With WC, we obtain for Pt-site Au (AuPt) (site 1 of 3) in Al3Pt4La2Si (#115) (sublattice concentration 1/16) an electronic DOS in a window of about ±0.4 eV centered on the Fermi energy of 0.599 states/eV per atom. Calculations on a neutral Mg antisite on the Zn site (MgZn) (site 2 of 7) in Zn7MgS7Te (#1) (32-atom cell, chemical potentials of the pure elements) with MACE-MPA-0 (machine-learned potential) yield a formation energy E_f of -1.08 eV. With PBEsol, we obtain for RaPo3 (100) (#127) (4.1 Å thick) a surface energy γ of 0.36 J/m^2. With HSE06, we obtain for CaPb2SnTe3S (Pm) a hole effective mass mh* harmonically averaged over directions of 0.152 m_e and a formation energy referenced to the P2/m phases of CaPb2SnTe4 and CaPb2SnS4 of 34.96 meV per atom. With HSE06, we obtain for a neutral interstitial Li atom (Li_i) in TiLu2MgO6 (#14) (calculated in a cell of 40 atoms) a theoretical maximum gap around the Fermi energy of 3.785 eV, a theoretical highest occupied to lowest unoccupied eigenvalue gap of 0.986 eV, a total spin moment ms of the cell of 1 Bohr magnetons and a max. atomic spin moment ms of 0.680 Bohr magnetons. With r²SCAN+D3(BJ), we obtain for Cs2RhF4Cl2 (I4/mmm) a max. atomic spin moment ms of 0.665 Bohr magnetons. Calculations on C-site Si (SiC) in Nb4TiC4 (#87) (sublattice concentration 1/16) with r²SCAN+D3(BJ)-ATM yield an electronic DOS in a window of about ±0.4 eV centered on the Fermi energy of 0.411 states/eV per atom. With HSE06, we obtain for Tl2KBr3 (010) (#71) (16.4 Å thick) a theoretical Eg^dir of 3.898 eV. Calculations on Nb-site Rh (RhNb) in ferroelectric LN (sublattice concentration 1/8) with PBEsol+SOC yield a total spin moment ms of the cell of 1.969 Bohr magnetons, a max. atomic spin moment ms of 0.940 Bohr magnetons and a largest single-atom μ_orb (magnitude) of 0.212 Bohr magnetons. With HSEsol, we obtain for the (10-11) surface of Cr2Pd2C (R-3m) (7.2 Å film) (remark: doubtful) a vacuum work function of 4.49 eV. Calculations on a neutral La monovacancy (VLa) in Co2LaB2 (#139) (calculated in a cell of 25 atoms) with r²SCAN yield an electronic DOS in a window of about ±0.4 eV centered on the Fermi energy of 0.389 states/eV per atom. Calculations on As-site Si (SiAs) in ZnKAs (#187) (sublattice concentration 1/12) with r²SCAN+rVV10 (remark: doubtful) yield a substitution energy E_sub of 2.07 eV.